Simulation summary

Task: estimate the r2SCAN meta-GGA result for the NiPtW (100) surface [#107] (film 5.4 angstroms in thickness).
Answer: work function φ 4.8 eV

Task: estimate the r2SCAN meta-GGA result for the (11-20) surface of Ba4IrCuZn2 [P-6m2] (6.6 Å film).
Answer: work function φ 2.5 eV

Q: What does r2SCAN meta-GGA give for the NbTi2C (100) surface [#12] (film 9.9 angstroms in thickness)?
A: The work function φ is 4.0 eV.

Q: What does DFT (PBEsol) give for the Mo2WGe4Si2 (010) surface [#42] (film 12.1 angstroms in thickness)?
A: The work function φ is 4.5 eV.

Task: estimate the r2SCAN meta-GGA result for the (11-20) surface of ZrCuAl [P-6m2] (4.2 Å film).
Answer: work function φ 4.2 eV

Q: What does HSE06 hybrid DFT give for the BiSnAg (11-20) surface [#166] (film 6.7 angstroms in thickness)?
A: The work function φ is 4.1 eV.

Q: What does HSE06 hybrid DFT give for a (100)-oriented slab of InSrP (~7 Å thick, indexed on the ordered crystal's axes, outermost Sr replaced by Ca)?
A: The work function φ is 4.0 eV.

Task: estimate the HSE06 hybrid DFT result for a (010)-oriented slab of Al2Sr3Ge2 (approximately 7 Å thick, with Sn on the outermost Al sites) (remark: doubtful: this k-mesh is coarse for a metal).
Answer: work function φ 3.4 eV

Task: estimate the r2SCAN meta-GGA result for the Pd6Pt2Nb (100) surface [#12] (film 11.1 angstroms in thickness).
Answer: work function φ 4.7 eV

Q: What does DFT (PBEsol) give for the (110) surface of LiScAuAl [F-43m] (6.8 Å film)?
A: The work function φ is 3.3 eV.

Q: What does DFT (PBEsol) give for the (11-20) surface of FeCoPt [P-6m2] (10.2 Å film)?
A: The work function φ is 5.0 eV.

Task: estimate the DFT (PBEsol) result for the CuCoTi2 (110) surface [#99] (film 6.4 angstroms in thickness).
Answer: work function φ 4.3 eV